r²SCAN-D4//ωB97X-D3(BJ) gives the process e⁻ + MoF(OH) → MoF + OH⁻ (dissociative attachment, gas phase) (remark: not checked against measurements) a thermodynamic threshold energy at 0 K of 2.50 eV.
hybrid DFT (HSE06) gives interstitial N2 in a-InGaZnO with In:Ga:Zn = 3:2:1 (at a site beside a void where it rests at charge 0 as an N2 molecule, with N bonded to Zn at 2.43 Å, and N bonded to no metal, Fermi level at the conduction band minimum, against N2 gas) (remark: a learned potential made the glass; not checked against measurements; without dispersion; one site in one model) a defect formation energy E^f[X^q] for q = 0 of 1.57 eV.
r²SCAN ΔSCF on HSE06 geometries gives an O atom (bonded to 2 Si at 1.62 to 1.64 Å with an angle of 136°; 2.9 Å from the defect's centre; 6.3 Å into the amorphous SiO2 from the interface) at an O vacancy with added NH (charge 0; 6.3 Å into the amorphous SiO2 from the interface) in a stack of amorphous SiO2 on amorphous InGaZnO4 (model 2) (remark: atoms' shifts narrowly missed their lab check; one small model of the interface) a change in the same atom's O 1s binding energy on introducing the defect of -0.21 eV.
ωB97M-V//ωB97X-D3(BJ) gives removal of one neutral chlorine atom from WClBr⁺ in vacuum to leave WBr⁺ (remark: not checked against measurements) a dissociation energy at 0 K of 4.37 eV.
hybrid DFT (HSE06) gives a gallium–oxygen divacancy in InGaZnO4 (P2/m) (with its cations ordered, on the O site with 2 Ga + 2 Zn neighbours at a mean 1.99 Å, net spin 2 μB at charge +1 and 1 μB at charge 0) (remark: one charge is never the lowest (negative U); such energies were too low in their lab check) a vertical emission energy for radiative electron capture at charge state +1 of 1.01 eV, a vertical photoionisation energy for electron release from charge state 0 of 2.99 eV and a vertical photoionization energy for hole emission from charge state +1 of 2.01 eV.
one-shot HSE06 on r²SCAN+rVV10 orbitals and geometries gives a free-standing (100) film of 6 cation layers cut from monoclinic (P21/c) HfO2 (with 2 HF taken up on each face per 27 Å² cell) (remark: not checked against measurements) a γ_surf (mean of both faces, relative to the crystal and free HF at 0 K) of -0.7 J m⁻², a total energy referenced to the bulk monoclinic (P21/c) crystal and isolated HF molecules at T = 0 K of -204.6 meV per cation and an E_ads per HF on the clean slab (negative if exothermic) of -2.164 eV.
B2GP-PLYP-D3(BJ)//ωB97X-D3(BJ) predicts that gaseous NiOI (name: iodooxonickel) (remark: not checked against measurements) has an adiabatic electron affinity of 3.74 eV.
ωB97X-D3(BJ) predicts that the MoO2I2 + SiH2Cl2 → MoO2ClI + SiH2ClI ligand-exchange transition state in the gas phase (singlet path) has an abs(ν_imag) of 124 1/cm and a total Hirshfeld charge of the reactant 1 fragment of 0.06 e.
r²SCAN+rVV10//rev-vdW-DF2 gives NH3 adsorbed on Ir(111) precovered with 1.9 (EtCp) per nm² (1.61 nm² cell) (remark: the same calculation in rev-vdW-DF2 missed its lab check on clean surfaces) an energy of adsorption (negative = exothermic) of -1.06 eV.
r²SCAN ΔSCF on HSE06 geometries gives a Hf atom (bonded to 6 O at 1.94 to 2.58 Å; 2.3 Å from the defect's centre; 1.0 Å into the monoclinic HfO2 from the interface) at an O vacancy (charge 0; 2.6 Å into the monoclinic HfO2 from the interface) in a stack of monoclinic HfO2(001) film on an amorphous SiO2 substrate (remark: atoms' shifts narrowly missed their lab check; one small model of the interface; the frozen core made Hf's shifts 21% too large in test molecules) an E_B(Hf 4f) − mean E_B(Hf 4f, interior of defect-free monoclinic HfO2) of -0.61 eV.
RPBE gives 9R Li (R-3m) (remark: not checked against measurements) an electron-phonon coupling constant λ of 0.363, a transport e-ph coupling strength in the a direction, λ_tr,a of 0.367, a transport electron-phonon coupling strength λ_tr for current along c of 0.367 and an ω_log of 20.3 meV. In the lab, Li (phase not stated) shows an electron–phonon coupling constant of 0.41 (empirical, from tunnelling, Tc and specific heat).
DFT (r2SCAN) gives Ni hopping between interstitial positions in ZrN (Fm-3m) a QTAIM charge of Ni in the ground-state configuration of 0.18 e, a μ(Ni) in the lowest-energy state of 0.0 μ_B, a defect relaxation volume in the ground state of 14.4 Å³, a d_min(Ni-N) in the lowest-energy configuration of 2.02 Å and a d_min(Ni-Zr) in the lowest-energy configuration of 2.28 Å.
optB88-vdW//rev-vdW-DF2 predicts that Sc(MeCp) adsorbed on Al/Sc-terminated Al3Sc(111) (remark: the same calculation in rev-vdW-DF2 missed its lab check) has an E_form (ref. Sc(s), CH4(g), H2(g)) of 3.92 eV.
DFT (PBEsol) gives an α-PbO2-type (TiO2)_8 cell with Al occupying 1 and Sb occupying 1 of the Ti positions (lowest arrangement found, stress-free) (remark: the same calculation in r2SCAN+rVV10 missed its lab check; these methods wrongly put other TiO2 phases below rutile; the α-PbO2-type cell's phonons weren't tested) a ΔE vs. rutile of -3.2 meV per formula unit.
HSE06 + Boltzmann transport with a constant mean free path gives L12 NbZn3 (r2SCAN structure) (remark: not checked against measurements) an orbital magnetoresistance with the field perpendicular to the current (three-axis average, field × mean free path = 100 T nm) of 0.57 %, an orbital magnetoresistance with the field perpendicular to the current (three-axis average, field × mean free path = 1000 T nm) of 21 %, an ordinary (orbital) longitudinal magnetoresistance averaged over three axes at a field–mean-free-path product of 100 T nm of 0.19 % and an ordinary (orbital) longitudinal magnetoresistance averaged over three axes at a field–mean-free-path product of 1000 T nm of 4.6 %.
LAK on r²SCAN geometries predicts that a Ga atom (bonded to 4 O; 3.42 Å from the defect) at interstitial H (charge -1; as a hydroxyl; nearest metals Zn at 2.4 Å, Ga at 2.5 Å, Zn at 2.6 Å, Ga at 2.7 Å and Zn at 2.7 Å) in amorphous In-Ga-Zn oxide (In:Ga:Zn = 1:2:1) (remark: such values missed their lab check; a learned potential made the glass; it may ionize in a larger cell; metals trap two of the electrons, and in HSE06 such forms are almost never as stable as charge +1) has a ⁷¹Ga C_Q of 8.1 MHz.